Computed values

1. tetragonal Ge2Si3Sn (space group I-4m2), -3.6% uniaxial strain along [001]: PET-MAD-S 1.6 (machine-learned potential) lowest optical phonon at the zone centre (negative if imaginary) 68.41 cm⁻¹, mean lattice thermal conductivity at 300 K 26.59 W/(m K), lattice thermal conductivity across the c axis at 300 K 32.27 W/(m K), mean lattice thermal conductivity at 300 K with a single isotope of each element 29.37 W/(m K)
2. trigonal Pt2S2Se4Ti (space group P3m1): r2SCAN+D3(BJ) lowest optical phonon at the zone centre (negative if imaginary) 26.96 cm⁻¹
3. rhombohedral STe3Zn4 (space group R3m): PET-OMAD-S (machine-learned potential) lowest optical phonon at the zone centre (negative if imaginary) 35.54 cm⁻¹
4. K2LiIrH6 (space group P-3m1): LDA+SOC lowest optical phonon at the zone centre (negative if imaginary) 82.01 cm⁻¹
5. Mo2RhCo (space group Pmmm): PET-MAD-S 1.6 (machine-learned potential) lowest optical phonon at the zone centre (negative if imaginary) 110.6 cm⁻¹
6. tetragonal NaF (sodium fluoride) (space group I4/mmm): rVV10 lowest optical phonon at the zone centre (negative if imaginary) 99.30 cm⁻¹
7. tetragonal YOsGe3 (yttrium osmium germanide) (space group I4mm): PET-OMat-S (machine-learned potential) lowest optical phonon at the zone centre (negative if imaginary) 81.23 cm⁻¹
8. trigonal CdSSeZn (space group P3m1): Stillinger-Weber (force field) lowest optical phonon at the zone centre (negative if imaginary) 39.67 cm⁻¹
9. cubic intermetallic Pt7Ni (space group Fm-3m): EAM (force field) lowest optical phonon at the zone centre (negative if imaginary) 68.76 cm⁻¹
10. tetragonal intermetallic MgSc2Zn (space group P4mm): MACE-MPA-0 (machine-learned potential) lowest optical phonon at the zone centre (negative if imaginary) 115.5 cm⁻¹
11. rhombohedral ScIn3AlN5 (scandium indium aluminum nitride) (space group R3m), +3% uniaxial strain along [1-100], other dimensions held: DFT-PBEsol lowest optical phonon at the zone centre (negative if imaginary) 55.72 cm⁻¹
12. hexagonal intermetallic ScCu2Al3 (space group P6/mmm): PET-OMat-S (machine-learned potential) lowest optical phonon at the zone centre (negative if imaginary) 51.34 cm⁻¹
13. trigonal BaBiO6P (space group P312), on the lattice of BaVBiO6: DFT-PBEsol lowest optical phonon at the zone centre (negative if imaginary) 82.21 cm⁻¹
14. rhombohedral AuInO2 (gold indium oxide) (space group R-3m): SevenNet-0 (machine-learned potential) lowest optical phonon at the zone centre (negative if imaginary) 71.74 cm⁻¹
15. tetragonal Al4AsN2P (space group I-42m): PET-OMat-S (machine-learned potential) lowest optical phonon at the zone centre (negative if imaginary) 179.7 cm⁻¹
16. SrAgAsO4 (space group Cmcm), on the lattice of CaAgAsO4: DFT (r2SCAN) lowest optical phonon at the zone centre (negative if imaginary) -75.78 cm⁻¹
17. tetragonal MgAg2TiSe4 (magnesium silver titanium selenide) (space group I-4): DFT (r2SCAN) lowest optical phonon at the zone centre (negative if imaginary) 27.02 cm⁻¹, mean electronic relative permittivity 7.314, long-wavelength refractive index (mean over directions) 2.704
18. tetragonal NaAgGa2Te4 (sodium silver gallium telluride) (space group I-4): DFT (r2SCAN) lowest optical phonon at the zone centre (negative if imaginary) 27.10 cm⁻¹
19. orthorhombic intermetallic V5Pd (space group Cmmm), -2.25% uniaxial strain along [001]: DFT-PBEsol lowest optical phonon at the zone centre (negative if imaginary) 135.9 cm⁻¹
20. cubic W2ZnO4 (tungsten zinc oxide) (space group Fd-3m), -2.25% biaxial strain in the (111) plane: DFT-PBEsol lowest optical phonon at the zone centre (negative if imaginary) -369.1 cm⁻¹
21. orthorhombic BePb2S3 (beryllium lead sulfide) (space group Immm): DFT-PBEsol lowest optical phonon at the zone centre (negative if imaginary) -284.6 cm⁻¹
22. trigonal S2Se3TeTi3 (space group P3m1): r2SCAN+rVV10 lowest optical phonon at the zone centre (negative if imaginary) 23.76 cm⁻¹
23. tetragonal Al2AsCuTe2 (space group I-4m2): DFT (r2SCAN) lowest optical phonon at the zone centre (negative if imaginary) 58.77 cm⁻¹
24. cubic Ta6GaSi (tantalum gallium silicide) (space group Pm-3): PET-OMat-S (machine-learned potential) lowest optical phonon at the zone centre (negative if imaginary) 59.73 cm⁻¹
25. BaSrBeAs2 (space group Cmc21): DFT-PBEsol lowest optical phonon at the zone centre (negative if imaginary) 48.23 cm⁻¹
26. tetragonal intermetallic Zr2TiPt (space group P4/mmm): DFT (LDA) lowest optical phonon at the zone centre (negative if imaginary) 115.3 cm⁻¹
27. tetragonal intermetallic YZr2Rh3 (space group P4/mmm): DFT-PBEsol lowest optical phonon at the zone centre (negative if imaginary) 61.38 cm⁻¹
28. Sn3Ge8Pb (space group P3m1), -1.5% biaxial strain in the (11-20) plane: DFT (r2SCAN) lowest optical phonon at the zone centre (negative if imaginary) 25.79 cm⁻¹
29. tetragonal LiInS2 (lithium indium sulfide) (space group P-4m2): DFT (r2SCAN) lowest optical phonon at the zone centre (negative if imaginary) 99.73 cm⁻¹
30. trigonal MoSe3TeV (space group P3m1): rVV10 lowest optical phonon at the zone centre (negative if imaginary) 23.34 cm⁻¹
31. cubic intermetallic Cu7Co (space group Fm-3m): DFT-PBEsol (remark: not the ground state) lowest optical phonon at the zone centre (negative if imaginary) 126.0 cm⁻¹
32. hexagonal intermetallic LaPt3Al2 (space group P6/mmm): DFT (r2SCAN) lowest optical phonon at the zone centre (negative if imaginary) 12.28 cm⁻¹